Hf₃Ta₃FeGa₂ in P6̄2m, no. 189 | r²SCAN | hafnium 5d occupation number per atom: 3.1 | occupied Hf 5d band center relative to the Fermi level: -1.85 eV | tantalum 5d occupation number per atom: 3.9 | occupied Ta 5d band center relative to the Fermi level: -1.99 eV | iron 3d occupation number per atom: 6.9 | occupied Fe 3d band center relative to the Fermi level: -2.30 eV
K2PaCl4F2 in C2/m | r2SCAN+rVV10 | potassium 3p occupation number per atom: 6.0 | mean energy of the filled potassium 3p states measured from the valence band edge: -14.52 eV | protactinium 6d occupation number per atom: 1.4 | mean energy of the filled protactinium 6d states measured from the valence band edge: -5.76 eV | protactinium 5f occupation number per atom: 1.8 | mean energy of the filled protactinium 5f states measured from the valence band edge: -2.08 eV
ZnInSn₂ in P4/mmm, no. 123 | r²SCAN | tin 5s occupation number per atom: 1.7 | occupied Sn 5s band center relative to the Fermi level: -6.68 eV | tin 5p occupation number per atom: 2.6 | occupied Sn 5p band center relative to the Fermi level: -3.31 eV
Tl₂Co₃F₈ in C2/m, no. 12 | r2SCAN+U+rVV10 | thallium 6s occupation number per atom: 1.9 | mean energy of the filled thallium 6s states measured from the valence band edge: -2.82 eV | thallium 6p occupation number per atom: 0.4 | mean energy of the filled thallium 6p states measured from the valence band edge: -3.90 eV | cobalt 3d occupation number per atom: 7.1 | mean energy of the filled cobalt 3d states measured from the valence band edge: -2.40 eV
Sr3WN3 in Cmcm | r²SCAN | tungsten 5d occupation number per atom: 4.1 | occupied W 5d band center relative to the Fermi level: -4.23 eV | nitrogen 2p occupation number per atom: 4.4 | occupied N 2p band center relative to the Fermi level: -4.15 eV
Cs₂Bi₂Ga₂O₇ in P3̄m1, no. 164 | r²SCAN | gallium 4s occupation number per atom: 0.5 | mean energy of the filled gallium 4s states measured from the valence band edge: -4.90 eV | gallium 4p occupation number per atom: 0.8 | mean energy of the filled gallium 4p states measured from the valence band edge: -2.66 eV | oxygen 2p occupation number per atom: 5.0 | mean energy of the filled oxygen 2p states measured from the valence band edge: -1.32 eV
Sc₃Zn₂In₄ in C2/m, no. 12 | r²SCAN | scandium 3d occupation number per atom: 2.0 | occupied Sc 3d band center relative to the Fermi level: -1.51 eV | zinc 3d occupation number per atom: 9.9 | occupied Zn 3d band center relative to the Fermi level: -7.65 eV | indium 5s occupation number per atom: 1.2 | occupied In 5s band center relative to the Fermi level: -6.28 eV
SrGa₂Al₄ in Cmmm, no. 65 | r²SCAN | gallium 4s occupation number per atom: 1.2 | occupied Ga 4s band center relative to the Fermi level: -6.59 eV | gallium 4p occupation number per atom: 2.5 | occupied Ga 4p band center relative to the Fermi level: -3.20 eV | aluminum 3p occupation number per atom: 2.1 | occupied Al 3p band center relative to the Fermi level: -4.24 eV